Computed values

With BEEF-vdW on rescaled rev-vdW-DF2 geometries, we obtain for Ti in place of one Co atom 0.7 Å below the Si-terminated CoSi2(111) surface (remark: the same calculation in rev-vdW-DF2 missed its lab check on pure metals; the thin clean slab is slightly more stable with its upper planes slid; reference state: metastable, as the impurity lies lower away from the site) an E_seg (vs. equivalent site 3.8 Å deep, negative when this site is preferred) of -0.73 eV.